Simulation summary

At the r2SCAN+rVV10 level, BiScO2Br2 (space group Pmma) shows a hole mass in the heaviest direction of 37.13 mₑ, a holes' distance to the next band at their edge of 0.10 eV, an electrons' least distance to the next band, among the states near their edge of 0.04 eV, a holes' least distance to the next band, among the states near their edge of 0.00 eV, a mean mass of the heavier carrier of 1.06 mₑ and a ratio of the heavier carrier's mean mass to the lighter one's of 1.37. At the r2SCAN level, Mg1 Nb2 O4 (space group Cm) shows a net magnetic moment of 0.00 μB per atom. At the PBEsol level, Ca2 Ga1 Si3 (space group R3m) shows a resistivity at 300 K of 54.6 μΩ cm. According to r2SCAN+rVV10, Cs2 I6 Re1 (space group Fm-3m) has a net magnetic moment of 0.00 μB per atom. According to Slack's formula on r2SCAN+rVV10's elastic constants, As2 K2 Sn1 (space group Ibam) has a lattice thermal conductivity at 300 K by Slack's formula of 0.4 W/(m K). At the PBEsol level, Li6 Ni1 Si3 Zn2 (space group Imm2) shows a net magnetic moment of 0.00 μB per atom. At the r2SCAN+rVV10, from the optical spectrum level, K2BaCu3As3 (space group R-3c) shows a plasma energy of the free electrons of 3.82 eV. According to r2SCAN+rVV10, Ca3 Sn4 Te7 (space group R-3m) has a formation energy of -0.94 eV per atom. At the HSE06 level, KBi(CO3)2 (space group C2/c) shows a static dielectric constant of 14.3. According to HSE06, Ba2HfSnO6 (space group Fm-3m) has a formation energy of -2.87 eV per atom. At the BSE on r2SCAN level, B1 F4 N1 O2 (space group R3m) shows a linear dichroism of the N K edge of 23.338 Mb and a depth of the N K edge's first peak under the conduction band by the Bethe-Salpeter equation of 9.9 eV. According to PBEsol, Mo1 Ti1 (space group Fd-3m) has a net magnetic moment of 0.00 μB per atom. At the r2SCAN level, barium indium niobate (space group Fm-3m) shows a density of 6.70 g/cm³, an energy above competing phases of -61 meV/atom and a cohesive energy of 5.90 eV/atom. According to DD-r2SCANH with spin-orbit coupling, caesium silver bismuth chloride double perovskite (space group Fm-3m) has an excess of the least direct gap over the band gap by DD-r2SCANH of 0.50 eV. According to r2SCAN, SrAuAl (space group P213) has a formation energy of -0.68 eV per atom. At the r2SCAN level, B6 Rh2 Y1 (space group Immm) shows a volume of 10.0 Å³ per atom.